Simulation summary

With r²SCAN, we obtain for orthorhombic BaCa2Ga2Ge2 (Immm, no. 71) a Ba 5p PDOS per atom integrated over occupied states of 5.9, an occupied Ba 5p band center relative to the Fermi level of -13.37 eV, a Ga 4s PDOS per atom integrated over occupied states of 1.2, an occupied Ga 4s band center relative to the Fermi level of -6.54 eV, a Ga 4p PDOS per atom integrated over occupied states of 2.6 and an occupied Ga 4p band center relative to the Fermi level of -2.66 eV.